Simulation summary

According to rev-vdW-DF2, Ru(C2H5)Cp(CO)2 adsorbed on Ru(0001) precovered with 3.8 NH per nm² (lateral cell area: 1.59 nm²) (remark: this method missed its lab check on clean surfaces) has a surface binding energy of the adsorbate, Eb (negative if bound) of -2.34 eV and a weakening of adsorption relative to the clean surface (positive if weaker) of 0.47 eV. According to r²SCAN, a Zn atom (bonded to 4 O; 3.84 Å from the defect) at interstitial H (charge -1; as a hydroxyl; nearest metals Zn at 2.4 Å, Zn at 2.5 Å, Ga at 2.5 Å, Ga at 2.8 Å and In at 3.2 Å) in amorphous In-Ga-Zn oxide (In:Ga:Zn = 1:1:4) (remark: such values missed their lab check; a learned potential made the glass; it may ionize in a larger cell; metals trap two of the electrons, and in HSE06 such forms are almost never as stable as charge +1; includes a lasting rearrangement of the glass) has a C_Q(⁶⁷Zn) of 40.1 MHz and a quadrupolar asymmetry parameter ηQ of 0.29. According to r2SCAN with a full core hole, an O atom (neighbours Ga at 1.89 Å (which has 4 O), In at 2.07 Å (4 O), In at 2.30 Å (6 O); 2.07 Å from the defect) at an O vacancy (charge +2; the missing O was bonded to 4 In; nearest metals In at 2.1 Å, In at 2.2 Å, In at 2.6 Å, In at 2.9 Å and In at 3.5 Å) in non-crystalline In–Ga–Zn oxide with [In]:[Ga]:[Zn] = 2:1:1 (broadening of 1 eV, energy axis shifted so the ZnO peak matches experiment) (remark: not checked against measurements; a learned potential made the glass) has an O K-edge absorption cross section at the 1st of 3 peaks of 1.09 Mb, an O K-edge XANES peak height (absolute cross section, 2nd of 3 peaks) of 0.67 Mb and an O K-edge absorption cross section at the 3rd of 3 peaks of 0.68 Mb. According to r2SCAN molecular dynamics, the recoil ejection of Ge from the surface of adsorbate-free buckled-dimer Ge(100)-p(2×2) surface (kick 25° from the outward normal at a random open azimuth to the Ge atom, which has 3 Ge-Ge bonds to the surface and is outermost, 1.28 nm² cell at 0 K) (remark: this method missed its lab check on differences between elements' cohesive energies) has a recoil energy at the ejection threshold of 5.99 eV and a threshold recoil energy / frozen-atom removal energy of 1.16. According to r2SCAN+rVV10, brookite TiO2(001) (Pbca, free-standing slab, 6 cation layers) (Miller indices refer to a 9.2 × 5.4 × 5.1 Å cell, 1 O per 50 Å² cell on each surface replaced by 2 F each) (remark: not checked against measurements) has an interlayer spacing between cation layers 1 and 2 (numbered from the surface, averaged over both faces) of 2.541 Å, an interlayer spacing between cation layers 2 and 3 (numbered from the surface, averaged over both faces) of 2.583 Å and an interlayer spacing between cation layers 3 and 4 (numbered from the surface, averaged over both faces) of 2.547 Å. According to HSE06 ΔSCF, an O atom (bonded to 1 Si at 1.64 Å and 2 Hf at 2.19 to 2.22 Å; 4.5 Å from the defect's centre; 0.9 Å into the amorphous HfO2 from the interface) at an O vacancy (charge 0; 3.1 Å into the amorphous SiO2 from the interface) in a stack of amorphous HfO2 on amorphous SiO2 (remark: atoms' shifts narrowly missed their lab check; one small model of the interface) has a ΔBE (O 1s, same atom, with defect minus without) of -0.04 eV. At the r2SCAN+rVV10 level, the reaction [C8H18O3P]* + Ru(tmm)(CO)3 → [C8H18O3P]Ru(tmm)(CO)2* + CO (Ru(tmm)(CO)3 = tricarbonyl(trimethylenemethane)ruthenium) at a full inhibitor layer of octylphosphonic acid (bound by OctPO3H2 + OH* → PC8H18O3* + H2O; 0.7 per nm²) on methylated amorphous SiO2 (a model of SiOCH), with 2.8 Si-CH3 and 1.4 OH per nm² (1.45 nm² cell) (remark: an unconfirmed saddle; one patch of a glass that a learned potential made; the slab may have a lower form) shows a Ru–O distance between the reacting atoms in the transition state of 2.73 Å and a Ru–C distance between the reacting atoms in the transition state of 2.72 Å. At the ωB97M-V//ωB97X-D3(BJ) level, gaseous BF2(NH2) (name: aminodifluoroborane) shows an ionisation energy (vertical) of 11.49 eV.